r2SCAN+rVV10 gives tetragonal Bi₂O₂Se(103) with a tetragonal TiAlN₂(001) [rock salt (100)] overlayer (remark: this method failed a lab check: work of separation) a work of separation of 1.94 J/m². r2SCAN+rVV10 predicts that P63/mmc MnBi(10-10) on Fm-3m KI(110) (remark: this method failed a lab check: work of separation) has a work of separation of 0.242 J/m². r2SCAN+rVV10 gives cubic ZrRu(110) with a hexagonal Ti₂AlC(0001) overlayer, lattice match 4 a work of separation of 4.17 J/m², a shortest distance across of 2.54 Å and a contact potential of 0.524 eV. r2SCAN+rVV10 predicts that emplectite BiCuS₂(001) with a monoclinic Ba₂Bi₂O₅(100) overlayer has a work of separation of 0.588 J/m², a shortest distance across of 1.93 Å and an interface dipole of -1.08 eV. r2SCAN+rVV10 predicts that P63/mmc La(0001) on Fm-3m LaP(100) (remark: this method failed a lab check: work of separation) has a work of separation of 1.49 J/m². r2SCAN+rVV10 gives the Ta₂O₅(110)–Ru(0001) interface (remark: this method failed a lab check: a work of adhesion's change between two substrates) a work of separation of 1.48 J/m², a work of adhesion (at most twice the metal's surface energy) of 1.48 J/m² and a contact angle of 123 degrees. r2SCAN+rVV10 predicts that P63/mmc Mg(10-10) on Fm-3m RbI(100) (remark: this method failed a lab check: work of separation) has a work of separation of 0.330 J/m². r2SCAN+rVV10 gives δ-NbN(100) with a bcc Mo(110) overlayer, lattice match 2 a work of separation of 3.50 J/m², a shortest distance across of 2.17 Å and a contact potential of 1.55 eV. r2SCAN+rVV10 gives rhombohedral InSe(0001) with a trigonal MgCl₂(0001) overlayer a work of separation of 0.178 J/m², a shortest distance across of 3.56 Å and an interface dipole of -0.0548 eV. r2SCAN+rVV10 predicts that Cmcm ZrSi2(010) on P63/mmc MoTe2(0001) (remark: this method failed a lab check: work of separation) has a work of separation of 1.24 J/m². r2SCAN+rVV10 gives bcc Nb(111) with a hexagonal Mg(0001) overlayer, lattice match 4 a work of separation of 2.40 J/m², a shortest distance across of 2.87 Å and a contact potential of -0.0839 eV. r2SCAN+rVV10 gives Fddd SrN6(001) on Pm-3m TlCl(110) a work of separation of 0.321 J/m², a shortest distance across of 2.70 Å and an interface dipole of 1.29 eV. r2SCAN+rVV10 predicts that tetragonal LaCuOS(001) with a trigonal CuScS₂(112̄0) overlayer has a work of separation of 1.13 J/m², a shortest distance across of 2.22 Å and an interface dipole of 0.284 eV. r2SCAN+rVV10 predicts that monoclinic BiO₂(111) with a hexagonal BaAgP(0001) overlayer has a work of separation of 1.77 J/m², a shortest distance across of 2.50 Å and an interface dipole of -4.91 eV. r2SCAN+rVV10 gives orthorhombic Sc₂Te₃(001) with a tetragonal CdSnP₂(110) overlayer a work of separation of 1.00 J/m², a shortest distance across of 2.70 Å and an interface dipole of 0.0911 eV. r2SCAN+rVV10 gives rock-salt MgO(100) with a rhombohedral CdCN₂(112̄0) overlayer a work of separation of 0.812 J/m², a shortest distance across of 2.28 Å and an interface dipole of 0.358 eV.